DFT results

Crystal  Space group  Theory  E_vac − EF [eV]
(20-21)-oriented RuIr2Zn9 surface  P63/mmc, no. 194  r2SCAN  4.49